{"formula": "AuCa2Ge4Ir3", "sg": "P-4m2, No. 115", "case": "v_Ge⁰ center (site 2 of 3), 40-atom cell", "xc": "DFT (PBEsol)", "density of states within about 0.4 eV of the Fermi level [states/eV per atom]": 0.561}
{"formula": "AlAs2GaIn4Sb4", "sg": "C222, No. 21", "xc": "r2SCAN meta-GGA", "calculated band gap [eV]": 0.00}